Within TASK, an O vacancy with added H near the interface of Al-doped HfO2/SiO2 on Si(001) (0.5 Å into the amorphous SiO2 from interface 2, the first interface of SiO2 with HfO2) (remark: one site in one model; one charge is only metastable; the passivant doesn't stay bonded at the defect; the same calculation in HSE06 missed its lab check) is found to have an Et − Ev (0/-1), Si of -0.92 eV.

Within HSE06, an O-vacancy center plus extra H in the near-interface region of the SiO2/Si(001) structure (5.3 Å into the a-SiO2 from interface 1) (remark: one site in one model; this method missed its lab check) is found to have an Et − Ev (+1/0), Si of 0.99 eV.

Within HISS, an interstitial O atom near the interface of a Si2N2O layer on Si(001) (d = 4.4 Å from interface 1 into a-Si2N2O, bonding: 2 Si (q = 0), 3 Si (q = -2)) (remark: one site in one model; one charge is only metastable; includes a wider rearrangement of the stack; not converged with the cell's size; the same calculation in HSE06 missed its lab check) is found to have an Et − Ev (0/-2), Si of 1.77 eV.

interstitial O near the interface of Al2O3 on Si(001) (0.6 Å into the Si from interface 2, the lower (001) face of Si against Al2O3, bonded to 2 Si at charge 0, bonded to 2 Al at charge -2) was studied in HSE06 (remark: one site in one model; a metastable level; not converged with the cell's size; its depth differs with its charge; this method missed its lab check), where its Et − Ev (-1/-2), Si equals 0.57 eV, its trap level depth Ec − Et for the -1/-2 transition, relative to Ec of silicon equals 0.56 eV, its -1/-2 trap level above the valence band edge of amorphous Al2O3 equals 4.00 eV and its trap level (-1/-2) below EC of a-Al2O3 equals 1.44 eV.

N_Si in the vicinity of the Si4O5N2/Si(001) interface (7.3 angstroms inside the silicon from interface 1) was studied in TASK (remark: one site in one model; the same calculation in HSE06 missed its lab check), where its Et − Ev (0/-1), Si equals 0.76 eV.

a Si monovacancy near the interface between Si3N4 and Si(001) (Si side of interface 1, 3.8 Å in, site bound to 4 Si) was studied in HSE06 (remark: one site in one model; a metastable level; includes a wider rearrangement of the stack; this method missed its lab check), where its Et − Ev (+2/+1), Si equals 0.17 eV, its trap level depth Ec − Et for the +2/+1 transition, relative to Ec of silicon equals 0.95 eV, its +2/+1 trap level above the valence band edge of amorphous Si3N4 equals 1.71 eV and its trap level (+2/+1) below EC of a-Si3N4 equals 2.74 eV.

a Si vacancy near the pseudomorphic Si/Si0.75Ge0.25(001) interface (Si0.75Ge0.25 side of interface 1, d = 7.6 Å, NN = 1 Ge + 3 Si) was studied in HSE06 (remark: one site in one model; a broken-symmetry spin state; this method missed its lab check), where its Et − Ev (0/-1), Si equals 0.72 eV and its trap level depth Ec − Et for the 0/-1 transition, relative to Ec of silicon equals 0.26 eV.

a Si monovacancy near the interface between HfO2 and Si(001) (0.3 Å into the Si from interface 2, the lower (001) face of Si against HfO2, at a site bonded to 2 O + 2 Si) was studied in HSE06 (remark: one site in one model; one charge is only metastable; includes a wider rearrangement of the stack; not converged with the cell's size; this method missed its lab check), where its Et − Ev (0/-2), Si equals 1.31 eV, its trap level depth Ec − Et for the 0/-2 transition, relative to Ec of silicon equals -0.18 eV, its 0/-2 trap level above the valence band edge of amorphous HfO2 equals 4.17 eV, its trap level (0/-2) below EC of a-HfO2 equals 1.38 eV, its Et − Ev (-1/-2), Si equals 1.31 eV and its trap level depth Ec − Et for the -1/-2 transition, relative to Ec of silicon equals -0.18 eV.